DFT results

## W4MoC5 in P-6m2, no. 187
r²SCAN+SOC results
E_form: -0.21 eV atom⁻¹

## CsAgMgTe2 in I-4m2, no. 119, +1.5% uniaxial strain parallel to [100]
PBEsol+D3(BJ)-ATM results
mean atomic volume: 30.3 Å³/atom

## ZrSc5C3 in Cm, no. 8
PET-OMat-S (machine-learned potential) results
K_0: 79 GPa

## Al2B6N5P3 in P3m1, no. 156, -1.5% (0001) biaxial strain
DFT-PBEsol results
remark: without LO-TO splitting
ω_max(Γ): 1059 cm^-1